First-principles data

clean (110) surface of tantalum, surface Ta atom (bonded to 10 Ta, and to B and Cl of the adsorbate; 0.1 Å above the adsorbate-free surface's top heavy atom; Ta-Ta 2.77 to 3.38 Å, Ta-adsorbate B 2.59 Å, Ta-adsorbate Cl 2.66 Å) beside reacted BCl3 (split into BCl (on Ta) and 2 × Cl (on Ta)), coverage 0.81 per nm² / r2SCAN ΔSCF on r2SCAN+rVV10 geometries (remark: its lab check passed, but had no case like this; other products may be lower) / E$_{B}$(Ta 4f7/2) (E$_{F}$ = 0, calibrated to one experimental line) 22.13 eV / Ta 4f7/2 BE shift from the substrate signal 0.57 eV / initial-state contribution to the substrate-referenced tantalum 4f7/2 binding-energy shift 0.67 eV / final-state contribution to the Ta 4f7/2 core-level shift relative to the substrate peak -0.10 eV